First-principles data

Within DFT-r2SCAN, tetragonal Ga3AgLa [I4mm] is found to have a CIELAB lightness L* of 81, a CIE a* of 2, a color parameter b* of 3 and a chroma (C*ab) of 4. Within DFT-r2SCAN, cubic Mg2Ca6O [Fm-3m] is found to have a CIELAB lightness L* of 83, a CIE a* of -4, a color parameter b* of 3 and a chroma (C*ab) of 5. Within DFT-r2SCAN, tetragonal Zn2Mn6CN [P4/mmm] is found to have a CIELAB lightness L* of 75, a CIE a* of -1, a color parameter b* of 3 and a chroma (C*ab) of 3. Within DFT-r2SCAN, monoclinic Sc6P2O [P21/c] is found to have a CIELAB lightness L* of 70, a CIE a* of 0.00, a color parameter b* of 10 and a chroma (C*ab) of 10. Within DFT-r2SCAN, orthorhombic Pd3La2Ge [Fmmm] is found to have a CIELAB lightness L* of 74, a CIE a* of 4, a color parameter b* of -1 and a chroma (C*ab) of 4. cubic AlNiCoFe [F-43m] was studied in DFT-r2SCAN, where its CIELAB lightness L* equals 77, its CIE a* equals 7, its color parameter b* equals -11 and its chroma (C*ab) equals 13. Within DFT-r2SCAN, orthorhombic AgSr [Pnma] is found to have a CIELAB lightness L* of 82, a CIE a* of 4, a color parameter b* of 0.00 and a chroma (C*ab) of 4. Within DFT-r2SCAN, SrRh2Zn9 [I41/amd] is found to have a CIELAB lightness L* of 82, a CIE a* of 0.00, a color parameter b* of 1 and a chroma (C*ab) of 1. Within DFT-r2SCAN, monoclinic Ni3BAs [C2/m] is found to have a CIELAB lightness L* of 79, a CIE a* of 0.00, a color parameter b* of 5 and a chroma (C*ab) of 6. Within DFT-r2SCAN, tetragonal Rh3MoMg2 [P4/mmm] is found to have a CIELAB lightness L* of 82, a CIE a* of 2, a color parameter b* of 4 and a chroma (C*ab) of 5. tetragonal Cu2Ni5Mo [I4/mmm] was studied in DFT-r2SCAN, where its CIELAB lightness L* equals 86, its CIE a* equals 0.00, its color parameter b* equals 2 and its chroma (C*ab) equals 2. Within DFT-r2SCAN, tetragonal InAgAu2 [I-4m2] is found to have a CIELAB lightness L* of 90, a CIE a* of 0.00, a color parameter b* of 2 and a chroma (C*ab) of 2. Within DFT-r2SCAN, tetragonal SnAg2Sr5 [I4/mcm] is found to have a CIELAB lightness L* of 78, a CIE a* of 0.00, a color parameter b* of 6 and a chroma (C*ab) of 6. tetragonal NiMg4 [I4/m] was studied in DFT-r2SCAN, where its CIELAB lightness L* equals 89, its CIE a* equals -2, its color parameter b* equals -2 and its chroma (C*ab) equals 3. hexagonal NiZrC [P-62m] was studied in DFT-r2SCAN, where its CIELAB lightness L* equals 73, its CIE a* equals 3, its color parameter b* equals 3 and its chroma (C*ab) equals 4. Within DFT-r2SCAN, tetragonal AlCuFe2 [I4/mmm] is found to have a CIELAB lightness L* of 80, a CIE a* of 1, a color parameter b* of 6 and a chroma (C*ab) of 6.